First-principles data

monoclinic hafnium oxide, substitutional S impurity at the O site paired with an O vacancy, on the O site with 3 Hf neighbours at a mean 2.08 Å and the O site with 3 Hf neighbours at a mean 2.08 Å, net spin 0 μB at charge 0 and 1 μB at charge -1, in a metastable form at charge 0 by r2SCAN (remark: one charge is never the lowest (negative U); the host also self-traps holes; such energies were too low in their lab check) -> vertical emission energy if radiative (hole capture at charge -1) 3.71 eV
hexagonal gallium nitride, substitutional Mn impurity at the Ga site paired with a substitutional S impurity at the N site, net spin 3 μB at charge +2 and 4 μB at charge +1 by r2SCAN (remark: the pair isn't bound at some charges; such energies were too low in their lab check) -> vertical emission energy if radiative (electron capture at charge +2) 1.56 eV, vertical photoionization energy (hole release from charge +2) 0.81 eV
4H-SiC (space group P63mc), B on C's site next to Mg on Si's site, on the quasi-cubic site of C and the quasi-cubic site of Si, net spin 0 μB at charge -1 and 1 μB at charge -2, in a metastable form at charge -1 by r2SCAN (remark: such energies were too low in their lab check) -> vertical emission energy if radiative (electron capture at charge -1) 0.83 eV, vertical photoionization energy (electron release from charge -2) 1.55 eV, vertical emission energy if radiative (hole capture at charge -2) 1.06 eV, vertical photoionization energy (hole release from charge -1) 1.78 eV
monoclinic zirconia (space group #14), substitutional vanadium impurity at the Zr site, net spin 2 μB at charge -1 and 3 μB at charge -2 by HISS (remark: the host also self-traps holes; such values missed their lab check) -> vertical emission energy if radiative (hole capture at charge -2) 3.79 eV, vertical photoionization energy (hole release from charge -1) 6.12 eV
C (space group Fd-3m), N on C's site next to a vacancy of C, net spin 0 μB at charge +1 and 1 μB at charge 0 by DD-r2SCAN (remark: may be a broken-symmetry spin state; such values missed their lab check) -> vertical emission energy if radiative (electron capture at charge +1) 4.74 eV, vertical photoionization energy (electron release from charge 0) 4.97 eV, vertical emission energy if radiative (hole capture at charge 0) 0.61 eV, vertical photoionization energy (hole release from charge +1) 0.85 eV
HfZrO4 (space group Pc), Y on Zr's site next to a vacancy of O, on the O site with 1 Hf + 2 Zr neighbours at a mean 2.11 Å, net spin 1 μB at charge 0 and 0 μB at charge -1, in a metastable form at charge -1 by HSE06 (remark: the pair isn't bound at some charges; the host also self-traps holes; such energies were too low in their lab check) -> vertical emission energy if radiative (hole capture at charge -1) 3.52 eV, vertical photoionization energy (hole release from charge 0) 5.30 eV
beta-silicon nitride (space group #176), Ta interstitial, net spin 1 μB at charge 0 and 0 μB at charge -1, in a metastable form at charge -1 by DD-r2SCAN (remark: one charge is never the lowest (negative U); such values missed their lab check) -> vertical emission energy if radiative (electron capture at charge 0) 0.52 eV, vertical photoionization energy (electron release from charge -1) 1.49 eV, vertical emission energy if radiative (hole capture at charge -1) 5.47 eV, vertical photoionization energy (hole release from charge 0) 6.44 eV
c-silicon, substitutional S impurity paired with an O interstitial, net spin 0 μB at charge +2 and 1 μB at charge +1 by HISS (remark: such values missed their lab check) -> vertical emission energy if radiative (electron capture at charge +2) 0.54 eV, vertical photoionization energy (electron release from charge +1) 1.11 eV, vertical emission energy if radiative (hole capture at charge +1) 0.31 eV, vertical photoionization energy (hole release from charge +2) 0.88 eV